Calculated properties

Task: estimate the rev-vdW-DF2 result for an ordered monolayer of the phosphonic acid C2H7O3P (R-PO(OH)2 → RPO3H* + ½ H2, R = ethyl) on Ag(111) (clean surface) (remark: this kind of calculation missed its lab check).
Answer: molecular areal density of lowest energy per molecule (candidates 3.47, 3.97 and 4.63) 3.97 molecules/nm²

Task: estimate the r2SCAN+rVV10 on rev-vdW-DF2 geometries result for an ordered monolayer of the thiol C2H6S (R-SH → RS* + H*, R = ethyl, H* on a surface anion) on bare w-ZnO(101̄0) (remark: this kind of calculation missed its lab check).
Answer: molecular areal density of lowest energy per molecule (candidates 2.98, 3.98 and 4.47) 2.98 molecules/nm²

Task: estimate the optB88-vdW on rev-vdW-DF2 geometries result for an ordered monolayer of the carboxylic acid C13H10O2 (R-COOH → RCOO* + ½ H2, R = biphenyl-4-yl) on bare Au(111) (remark: this kind of calculation missed its lab check; without the herringbone reconstruction).
Answer: molecular areal density of lowest energy per molecule (candidates 3.43, 3.92 and 4.58) 4.58 molecules/nm²

Q: What does BEEF-vdW on rev-vdW-DF2 geometries give for an ordered monolayer of the phosphonic acid C11H25O4P (R-PO(OH)2 → RPO3H* + ½ H2, R = 11-hydroxyundecyl) on clean (110) facet of NiAl (remark: this kind of calculation missed its lab check)?
A: The coverage Γ with the lowest energy per adsorbed molecule (3.46 or 4.33) is 4.33 molecules/nm².

Task: estimate the BEEF-vdW on rev-vdW-DF2 geometries result for an ordered monolayer of the carboxylic acid C9H18O2 (R-COOH → RCOO* + ½ H2, R = octyl) on clean (110) facet of RuAl (remark: this kind of calculation missed its lab check; r2SCAN+rVV10's magnetism here may be an artefact).
Answer: molecular areal density of lowest energy per molecule (candidates 3.19, 3.99 and 5.32) 3.99 molecules/nm²